DFT results

the gas-phase ion-pair formation e⁻ + SnMe3(OiPr) → SnMe2(OiPr)⁺ + CH3⁻ + e⁻
functional: ωB97M-V//ωB97X-D3(BJ)
remark: not checked against measurements
0 K thermochemical limit for the reaction: 9.29 eV

BF3/Ir(211) adsorption system
functional: detailed balance with unit sticking on rev-vdW-DF2
remark: this method missed its lab check on binding energies
log10 of the thermal desorption rate constant k_des in s⁻¹ at 200 °C: 12.5
log10 of the thermal desorption rate constant k_des in s⁻¹ at 300 °C: 12.8
log10 of the thermal desorption rate constant k_des in s⁻¹ at 400 °C: 12.9

freestanding ZrO2 membrane with (-101) faces and 8 cation layers, derived from the monoclinic P21/c polymorph, with 1 NH in place of 1 O per face in a 35 Å² surface unit cell
functional: HSE06 on r2SCAN+rVV10 geometries
remark: this method missed its lab check; sensitive to the arrangement of H; the k-mesh can miss a band edge
depth of the bulk valence band maximum below the average of the two surface vacuum levels: 7.00 eV

orthorhombic Ni3Sb, a < b setting
functional: r2SCAN meta-GGA
remark: not checked against measurements
Ni s-orbital share of the PDOS at EF: 4 %
Ni p contribution to the projected density of states at the Fermi level: 3 %
Ni d-orbital share of the PDOS at EF: 79 %
Sb s-orbital share of the PDOS at EF: 2 %
Sb p contribution to the projected density of states at the Fermi level: 12 %

abstraction reaction SiH(CH3)3 + H → SiH(CH2)(CH3)2 + H2 in the gas phase
functional: transition-state theory with Eckart tunneling on ωB97M-V//ωB97X-D3(BJ)
log10 per-collision reaction probability (HPL, 100 °C): -6.9
log10 per-collision reaction probability (HPL, 200 °C): -5.9
log10 per-collision reaction probability (HPL, 300 °C): -5.2
log10 per-collision reaction probability (HPL, 400 °C): -4.7

AlN(10-10) surface terminated by one NH2 per top-layer Al and one H per top-layer N, reaction N-H* + WF6 → N-WF5* + HF (first ligand exchange), 0.93 nm² surface cell
functional: r2SCAN+rVV10
remark: other bonds change too
product-state bond length of the newly formed W–N bond: 1.77 Å

interstitial H2 molecule in a-InGaZnO of composition In:Ga:Zn = 4:2:3, EF at the conduction band minimum, H2 gas reservoir, average for sites adjoining voids
functional: r2SCAN meta-GGA
remark: a learned potential made the glass; not checked against measurements
E_f(intact H2, q = 0): 0.17 eV

lone Cu adatom on Cu(100) strained biaxially by +3%
functional: transition-state theory on r2SCAN+rVV10
remark: not checked against measurements; the prefactor is assumed, and may be tenfold off
rate per path of the adatom exchange mechanism with a surface-layer atom at 25 °C: 120 s⁻¹
rate per path of the adatom exchange mechanism with a surface-layer atom at 100 °C: 15000 s⁻¹
rate per path of the adatom exchange mechanism with a surface-layer atom at 250 °C: 4e+06 s⁻¹
rate per path of the adatom exchange mechanism with a surface-layer atom at 400 °C: 8.6e+07 s⁻¹

cubic elemental rhodium (space group No. 225), cleavage through a sheet of Si on Rh sites in the (111) plane, 4.0 Si atoms/nm² (1 per 4 primitive surface cells), charge-neutral supercell, cleaved between atomic layers 2.19 Å apart
functional: r2SCAN meta-GGA
remark: this method missed its lab check
change in relaxed ideal work of fracture per Si atom (energy at the new surface minus that in the bulk, negative if embrittling): -0.46 eV
relaxed (W_sep − W_sep,pure)/W_sep,pure: -6.5 %

the aqueous cleavage of the Si-Si bond of Si(OH)-Si under the dimer of a nine-atom cage cut from Si(100) and capped with H (a cluster model of silicon) by HF2⁻, 3 further explicit waters, etchant at 1 mol/L, associative path
functional: PBE0-D3(BJ)/SMD//B3LYP-D4
remark: this method missed its lab check
largest free energy barrier at 25 °C measured from the reactants or any preceding minimum: 62.8 kJ mol⁻¹
log₁₀(k_TST/s⁻¹) per bond (25 °C, [etchant] = 1 M): 1.8

cubic aluminium antimonide (space group No. 216), Ni on the Al site
functional: DD-RSH-CAM
Ni–Sb nearest-neighbour bond length for charge 0: 2.63 Å
magnitude of the Ni displacement from its lattice site for defect charge 0: 0.11 Å
Ni–Sb nearest-neighbour bond length for charge -1: 2.65 Å
magnitude of the Ni displacement from its lattice site for defect charge -1: 0.10 Å

amorphous gallium zinc oxide with an atomic Ga:Zn ratio of 5:1, O atom (bonded to 3 Ga at 1.83 to 1.97 Å), non-defective cell, melt-quench realization 1
functional: LAK on r2SCAN geometries
remark: such values missed their lab check; a learned potential made the glass
¹⁷O quadrupolar coupling constant C_Q: 3.13 MHz

cubic carbon (space group No. 227), substitutional La dopant, 1E20 defects/cc, defect charge -1, free-carrier scattering off
functional: PBEsol (partly with r2SCAN force constants) + T-matrix and Boltzmann transport
remark: the same calculation in r2SCAN missed its lab check on dopants that give free carriers; from a small supercell, whose images affect the defect strongly
average inverse relaxation time for phonon-defect scattering at 4 THz: 1700 ns⁻¹
average inverse relaxation time for phonon-defect scattering at 6 THz: 49 ns⁻¹
average inverse relaxation time for phonon-defect scattering at 8 THz: 41 ns⁻¹
average inverse relaxation time for phonon-defect scattering at 12 THz: 76 ns⁻¹
average inverse relaxation time for phonon-defect scattering at 16 THz: 150 ns⁻¹
average inverse relaxation time for phonon-defect scattering at 24 THz: 160 ns⁻¹

bare Mo(110) versus amorphous Si3N4 with surface densities of 4.3 nm⁻² NH2 and 4.3 nm⁻² NH, initial uptake of bis(ethylbenzene)molybdenum after the inhibitor pyridine (100 Pa; a full layer wherever it stays), at 10 Pa precursor
functional: transition-state theory on rev-vdW-DF2//r2SCAN+rVV10 (no better than guessing on published processes)
remark: this method missed its lab check on sticking probabilities; first steps on ideal surfaces, not a film's selectivity; one patch of a glass that a learned potential made; the slab has a lower form; this approach missed its lab check on selectivity; uptake on Mo(110) may be too high; uptake on Si3N4 is rough
log10 of the uptake selectivity for Mo(110) over Si3N4 (ratio of rates) at 150 °C: 0.3
log10 of the uptake selectivity for Mo(110) over Si3N4 (ratio of rates) at 250 °C: 0.4
log10 of the uptake selectivity for Mo(110) over Si3N4 (ratio of rates) at 350 °C: 0.5

amorphous-phase SiO2, one NH3 molecule, at the TS, bottleneck of one cell, ring = 9 Si + 9 O, d(bottleneck center–nearest atom) = 1.99 Å in the unperturbed host, guest–host d_min = 2.14 Å for H···O
functional: r2SCAN+rVV10
remark: a learned potential made the glass; a lower path may be missing
total Bader charge of the molecule: 0.05 e
internuclear distance of the longest bond in the molecule: 1.021 Å
maximum displacement d_max of any glass atom: 0.50 Å
ΔE_strain of the amorphous host: 0.99 eV

Ti(HN(CH3)2)Cp(NH) adsorbed on N/Ti-terminated TiN(100)
functional: optB88-vdW//rev-vdW-DF2
remark: the same calculation in rev-vdW-DF2 missed its lab check
ΔEf [Ti(s), CH4(g), NH3(g), H2(g) reference]: 4.21 eV